Computed values

Within DFT (PBE), Cd2TeS (P-4m2) is found to have an atomic volume of 31 Å³ per atom.
Within PBE+U, Co$_{12}$GdSi$_6$ (R-3m) is found to have a net spin moment of 0.0 Bohr magnetons per atom.
Ga$_2$InPSb$_2$ (I-4m2) was studied in PET-MAD-S 1.6 (machine-learned potential), where its ΔE$_f$ equals -0.2 eV atom⁻¹.
Br$_3$RbV (P6$_3$/mmc) (keeping the RbVCl$_3$ lattice) was studied in DFT (PBEsol) (remark: doubtful: the run may have ended in a false, metastable or unconverged electronic or spin state), where its computed electronic band gap equals 0.0 eV.
Within DFT (PBEsol), BaBrNNa$_2$ (P4/mmm) ((110)-plane biaxial strain: +3%) is found to have a computed electronic band gap of 0.0 eV.
Within DFT (LDA), Al$_2$CSbTl (P4mm) is found to have an atomic volume of 21 Å³ per atom.
Within DFT (PBE), Co$_3$Rh (Cmc2$_1$) is found to have an atomic volume of 12 Å³ per atom.
AlHgInO$_2$Se$_2$ (C2) was studied in DFT (PBEsol), where its computed electronic band gap equals 0.8 eV.
O$_3$SiZn (C2/m) was studied in DFT (PBE), where its shortest center-to-vertex distance in the Si coordination polyhedron equals 1.665 Å and its maximum distance from Si to its first-shell neighbors equals 1.970 Å.
ordered PbS$_{0.2}$Te$_{0.8}$ (I4/mmm) was studied in GFN1-xTB (tight binding), where its bulk modulus B equals 93 GPa.
Within RPBE+SOC, a free-standing 2D crystal of NbSSe (uniaxially strained in-plane by -0.75%, normal to a shortest lattice vector) is found to have a computed electronic band gap of 0.0 eV.
Within HSE06@PBE, Ca2SnO4 (Pbam) is found to have a computed electronic band gap of 4.5 eV. Experiment gives it a band gap of 5.05 eV.